Simulation summary

cubic Cu (space group No. 225), Mn_Cu at the ISF on the (111) plane | r2SCAN | μ(Mn) at the nearest site to the fault plane: 3.88 Bohr magnetons | local magnetic moment on Mn in the bulk-like region away from the fault: 3.86 Bohr magnetons